| Crystal | Space group | Case | Functional | Remark | Result |
|---|---|---|---|---|---|
| Hf₀.₅Zr₀.₅O₂ (Pca2₁) | - | clamped to the polar phase's (111) plane at -1% biaxial strain, in its own lowest orientation, one quasi-random Hf16Zr16O64 cell | r2SCAN+rVV10 | - | effective coordination number of hafnium 6.8; mean interatomic distance from Hf to its bonded neighbors 2.126 Å; effective coordination number of zirconium 6.8; mean interatomic distance from Zr to its bonded neighbors 2.139 Å; effective coordination number of oxygen 3.4; mean interatomic distance from O to its bonded neighbors 2.131 Å |
| clean Co(0001) | - | ordered monolayer of the amine C18H39N (R-NH2 → RNH2*, R = octadecyl) | r2SCAN+rVV10 on rev-vdW-DF2 geometries | this kind of calculation missed its lab check | grafting density σ with minimum energy per molecule (σ = 3.81, 4.76 or 5.44) 3.81 molecules/nm² |
| SiH(NMe2)3 adsorbed on 4H-SiC(0001), with one OH on each top Si atom | - | coverage 1.02 per nm², intact | ωB97M-V//r2SCAN+rVV10 | not checked against measurements; an idealized termination | ΔE_ads (negative means binding) -0.69 eV |
| clean Si-terminated Ge(001)-(2×1) | - | reaction SiH4(g) → SiH3* + H* (dissociative adsorption) at the two atoms of one dimer (bare Si and bare Si), 2.56 nm² cell | r2SCAN+rVV10 | - | ZPE(TS) − ZPE(adsorbed state) -0.02 eV; ZPE correction to the apparent activation barrier, measured from the separated reactants 0.02 eV; zero-point vibrational energy (ZPVE) correction to the adsorption energy of the reactant before it reacts 0.04 eV; ZPE contribution to the overall reaction energy, from the separated reactants to the product 0.05 eV |
| layer of adsorbed C atoms on Ni/Si-terminated NiSi(010) (lattice parameters b < a < c) | - | 1.16 nm² cell | rev-vdW-DF2 | the surface itself rearranges; at best metastable in rev-vdW-DF2 | work function for an areal density of 12.1 adsorbates per nm² 4.87 eV; average net Bader charge on each adsorbate at 12.1 nm^-2 -1.76 e; work function for an areal density of 13.9 adsorbates per nm² 5.07 eV; average net Bader charge on each adsorbate at 13.9 nm^-2 -1.73 e |
| amorphous mixed oxide of indium, gallium and zinc in the atomic proportions 1:2:1 | - | O atom (bonded to 1 In, 2 Ga and 1 Zn; 3.39 Å from the defect) at an O vacancy holding one H (charge -1; as H on metal; the missing O was bonded to 1 In, 2 Ga and 1 Zn; nearest metals Ga at 1.6 Å, In at 1.8 Å, Ga at 2.1 Å, Zn at 2.6 Å and Zn at 3.6 Å) | HSE06 on r2SCAN geometries | such values missed their lab check; a learned potential made the glass; metals trap two of the electrons, and in HSE06 such forms are almost never as stable as charge +1 | ¹⁷O C_Q -2.03 MHz |
| rutile GeO2 | P42/mnm | Sn on Ge's site, neutral | GGA-PBEsol | - | d_Sn–O (4 nearest O) 2.01 Å; Sn–O stretching force constant for the 4 nearest O neighbors 11.5 eV/Å²; 5th to 6th shortest Sn–O interatomic distance 2.02 Å; bond-stretching force constant k between Sn and its 5th through 6th closest O atoms 10.3 eV/Å² |
| solid C20H40Cl2N4Si2 (SMILES CC(C)(C)N1C=CN(C(C)(C)C)[Si]1(Cl)[Si]1(Cl)N(C(C)(C)C)C=CN1C(C)(C)C) | - | molecular crystal, space group P21/c, 4 formula units per primitive cell | r2SCAN+rVV10//rev-vdW-DF2 | the same calculation in rev-vdW-DF2 missed its lab check on differences between like compounds | static sublimation energy without vibrational contributions 140.5 kJ mol⁻¹; approximate solid-to-gas enthalpy change at 298 K (static energy change − 2RT) 135.5 kJ mol⁻¹ |
| amorphous SiO₂ with 4.1 OH/nm² | - | bis(ethylcyclopentadienyl)ruthenium adsorbed on a full inhibitor layer of (3-aminopropyl)triethoxysilane (bound by APTES + H* → SiC7H18NO2* + C2H6O; 1.4 per nm²), less one molecule per cell,, 1.45 nm² cell, gas at 10 Pa | transition-state theory on ωB97M-V//r2SCAN+rVV10 | not checked against measurements; one patch of a glass that a learned potential made; the slab has a lower form; with estimated vibrations | log10(equilibrium coverage) of the molecularly adsorbed species at 250 °C, as a fraction of sites and with reactions neglected -2.7 |
| reduced-density amorphous InGaZnO₄ (ρ = 4.75 g cm⁻³) | - | In atom (bonded to 5 O; to 6 O without the defect; 2.53 Å from the defect) at an O vacancy (charge 0; the missing O was bonded to 3 In and 1 Ga; nearest metals In at 1.6 Å, In at 2.2 Å, In at 2.5 Å, Ga at 2.6 Å and Zn at 3.4 Å) | r2SCAN meta-GGA | such values missed their lab check, which had only other elements; a learned potential made the glass | ¹¹⁵In C_Q 161 MHz; quadrupolar asymmetry 0.60 |
| tungsten disilicide | No. 139 | C11b structure, in shear on (010) along [100], other stresses relaxed | r2SCAN meta-GGA | past the first instability in r2SCAN | strain perpendicular to the slip plane at a shear strain of 17.5% 2.8 %; strain perpendicular to the slip plane at a shear strain of 21% 4.1 %; strain perpendicular to the slip plane at a shear strain of 24.5% 5.6 %; strain perpendicular to the slip plane at a shear strain of 28% 7.4 %; strain perpendicular to the slip plane at a shear strain of 29.8% 8.4 %; strain perpendicular to the slip plane at a shear strain of 31.5% 10.3 % |
| clean W(110) | - | N atom (in C4H12N2Sn; bonded to 2 C and Sn, and to W of the surface) of reacted Sn(NMe2)4 (split into C4H12N2Sn (on W) and 2 × C2H6N (on W)), coverage 0.88 per nm² | r2SCAN ΔSCF on r2SCAN+rVV10 geometries | its lab check passed, but had no case like this; other products may be lower | Fermi-referenced N 1s XPS binding energy calibrated to a single measured peak 398.48 eV |